DFT results

Task: estimate the r²SCAN+rVV10 result for Fr$_{2}$Tl$_{3}$Br$_{5}$ [C2/m].
Answer: hole effective mass at 10 degrees from the direction perpendicular to the bc plane 1.3 m₀, hole effective mass at 10° from the c axis 4.2 m₀ and b-axis hole effective mass 5.1 m₀

Q: What does r²SCAN+rVV10 give for KLuPo$_{2}$ [P6$_{3}$/mmc]?
A: The mean net atomic charge of K from Bader analysis is 0.78 e, the mean net atomic charge of Lu from Bader analysis is 1.76 e and the mean net atomic charge of Po from Bader analysis is -1.27 e.

Task: estimate the DFT-r2SCAN result for CaYCo4 [F-43m].
Answer: Ca local moment -0.21 μB, Y local moment -0.36 μB and Co local moment 1.68 μB

Task: estimate the DFT-r2SCAN result for V3WRu2 [P4/mmm].
Answer: bandgap calculated with spin–orbit coupling (SOC) 0.00 eV

Q: What does r²SCAN+rVV10 give for Cs2PdI2Br4 [I4/mmm]?
A: The bulk/shear modulus ratio is 2.23, the P-wave velocity V$_{P}$ is 2.43 km/s, the sound velocity v$_{T}$ (shear mode) is 1.29 km/s, the Debye-averaged speed of sound is 1.44 km/s, the T$_{Debye}$ is 131 K and the minimum phonon thermal conductivity is 0.26 W m-1 K-1.

Q: What does DFT-r2SCAN give for Lu$_{3}$TaO$_{7}$ [Cmcm]?
A: The oxygen 2p occupation number per atom is 4.9 and the VBM-referenced center of mass of the occupied O 2p partial DOS is -2.43 eV.

Q: What does DFT-r2SCAN give for Zr$_{3}$Ni [P4/mmm]?
A: The real permittivity ε′ at 633 nm is -11 and the absorptive part ε$_{2}$ of the complex permittivity for 633 nm light is 24.

Task: estimate the r²SCAN+rVV10 shifted to the HSE06 gap result for Ba3PuSe7 [Imm2].
Answer: refractive index n$_{a}$ at 589 nm 2.66, refractive index n$_{b}$ at 589 nm 2.21 and refractive index along the c axis at 589 nm 2.66

Q: What does r²SCAN+rVV10 shifted to the HSE06 gap give for C18H20Li2O12 [P-1]?
A: The long-wavelength limit of the optical refractive index n$_{∞}$ is 1.80, the electronic contribution to the dielectric constant is 3.23, the n at 589 nm is 1.89, the Δn(λ → ∞) is 0.467, the birefringence Δn at 589 nm is 0.599 and the photon energy at which the direct absorption coefficient reaches 1 μm⁻¹ is 2.63 eV.

Q: What does DFT-r2SCAN give for Sc5Co4Sn [P4/mmm]?
A: The mean net atomic charge of Sc from Bader analysis is 1.41 e, the mean net atomic charge of Co from Bader analysis is -1.48 e and the mean net atomic charge of Sn from Bader analysis is -1.14 e.

Q: What does r²SCAN+rVV10 give for H$_{2}$Se (selenium hydride) [Pbcm]?
A: The computed minimum vertical gap between the valence and conduction bands is 4.06 eV.

Q: What does DFT-r2SCAN give for Sr$_{4}$Ir [I4$_{1}$/amd]?
A: The N(E$_{F}$) including spin-orbit coupling is 0.63 per eV per atom.

Q: What does DFT-r2SCAN give for ZrTiCo$_{2}$Ir$_{2}$Zn$_{2}$ [P$\bar{4}$m2]?
A: The computed E$_{gap}$ is 0.0 eV.

Task: estimate the DFT-r2SCAN result for HfAuSi [Cmcm].
Answer: volume-normalised absorption cross-section of a small spherical particle in water over 400–700 nm 11 μm²/μm³ and volume-normalised absorption cross-section of a small spherical particle in water over 700–1350 nm 5.3 μm²/μm³

Task: estimate the DFT-r2SCAN result for Zr$_{2}$ON$_{2}$ [P1].
Answer: bandgap pressure coefficient α$_{P}$ -3.8 meV/GPa, computed band-gap deformation potential dE_g/d ln V 0.81 eV, computed V(∂E$_{g}$^dir/∂V) 0.32 eV and bulk modulus −V(∂P/∂V) 212 GPa

Q: What does DFT-r2SCAN give for LaAcNpN4 [I4mm]?
A: The electron effective mass m* is 0.83 m₀.

Q: What does r²SCAN+U shifted to the HSE06 gap give for BiCoF5 [C2/c]?
A: The photon energy at which the direct absorption coefficient reaches 1 μm⁻¹ is 5.18 eV, the computed E$_{onset}$ − E$_{g}$ is 0.47 eV, the photon energy at which the direct absorption coefficient reaches 10 μm⁻¹ is 5.81 eV, the direct optical absorption coefficient α at λ = 589 nm is 0.00 per μm and the maximum theoretical PV efficiency for a 0.5-micrometer-thick absorber (direct absorption only) is 0.0 %.

Task: estimate the DFT-r2SCAN result for Pd4Cu3Zn2 [P-3m1].
Answer: real permittivity ε′ at 633 nm -11 and absorptive part ε$_{2}$ of the complex permittivity for 633 nm light 15

Task: estimate the DFT-r2SCAN result for Na$_{5}$AgS$_{3}$ [C2/c].
Answer: electron effective mass m* 0.28 m₀

Task: estimate the r²SCAN+rVV10 result for CsPaTe$_{2}$Cl [P2$_{1}$/m].
Answer: NN Pa–Cl separation 2.61 Å, NN Pa–Te separation 3.03 Å and NN Cs–Cl separation 3.38 Å

Task: estimate the DFT-r2SCAN result for SrTiO$_{3}$ (strontium titanium trioxide) [R$\bar{3}$].
Answer: Ti quadrupolar coupling magnitude 0.783 MHz, highest-frequency Ti NQR line 0.168 MHz, EFG V$_{zz}$ (O) -0.71 ×10²¹ V/m², O quadrupolar asymmetry parameter η$_{Q}$ 0.60, O quadrupolar coupling magnitude 0.439 MHz and highest-frequency O NQR line 0.124 MHz

Task: estimate the DFT-r2SCAN result for Sc6RhIn5 [Cmmm].
Answer: EFG V$_{zz}$ (Rh) -4.52 ×10²¹ V/m² and Rh quadrupolar asymmetry parameter η$_{Q}$ 0.12

Task: estimate the r²SCAN+rVV10 result for K₃La₂USe₆ [C2/m, no. 12].
Answer: b-axis hole effective mass 20 m₀ and m$_{h}$* along a 26 m₀

Q: What does DFT-r2SCAN give for K$_{3}$Na$_{4}$Hg$_{4}$ [Immm]?
A: The EFG V$_{zz}$ (Na) is 0.09 ×10²¹ V/m², the Na quadrupolar asymmetry parameter η$_{Q}$ is 0.94, the Na quadrupolar coupling magnitude is 0.219 MHz and the highest-frequency Na NQR line is 0.125 MHz.